DFT results

rev-vdW-DF2 run on substitutional H on the Ti site 1.0 Å below the Si-terminated C49-TiSi2(021) surface, axes a < c < b, H sits at the side of the vacancy, whose formation is included (remark: this method missed its lab check on pure metals; the real surface would probably be partly covered by its own adatoms; metastable, as the impurity lies lower away from the site) finished: replacement energy of Ti by H, with ½ H2(g) as the H source and solid Ti as the Ti reservoir = 2.94 eV, segregation energy E_seg with respect to the same type of site at a depth of 4.5 Å (negative if this site is favoured) = -0.75 eV